HSE06 on r²SCAN+rVV10 geometries gives wurtzite-type ZnO containing Ti at 2.08% of cation sites and charge-balancing cation vacancies at 2.08% of cation sites (zero external stress, single Zn46TiO48 SQS cell, concerted ferroelectric switching via layered hexagonal geometry) (remark: not checked against measurements) a switching barrier Eb of 111.2 meV per formula unit.
LDA predicts that polar orthorhombic (Pca21) Hf0.5Zr0.5O2 with Ge on 6.25% of the cation sites (film orientation (111), biaxial strain +1%, one Hf15Zr15Ge2O64 SQS, switching path: uniform, via Pbcm, oxygen through the cation planes) (remark: not checked against measurements) has a switching barrier Eb of 170.7 meV per formula unit, an E_reversed − E_initial (dopants fixed in place) of 5.5 meV per formula unit and a switched charge density along c divided by two (Ps) of 76.7 μC cm⁻².
LDA predicts that polar orthorhombic (Pca21) HfO2 with Gd on 12.5% of the cation sites, Ti on 6.25% of the cation sites and compensating vacancies on 3.12% of the O sites (stress-free, one quasi-random Hf26Gd4Ti2O62 cell, uniform polarization reversal with the polar and spacer layers swapping roles) (remark: not checked against measurements; the polar phase is strongly distorted) has a switching barrier Eb of 59.3 meV per formula unit, an E_reversed − E_initial (dopants fixed in place) of 57.0 meV per formula unit and a switched charge density along c divided by two (Ps) of 40.8 μC cm⁻².
HSE06 on r²SCAN+rVV10 geometries gives polar orthorhombic (Pca21) HfO2 with Si on 3.12% of the cation sites (zero external stress, single Hf31SiO64 SQS cell, lowest-lying free (unconstrained) switching path found, 32-f.u. cell) (remark: not checked against measurements) a switching barrier Eb of 26.2 meV per formula unit.